DFT results

the (115) Fe$_4$Pd surface (space group Fmmm) was studied in r2SCAN meta-GGA, where its electron work function equals 4.66 eV.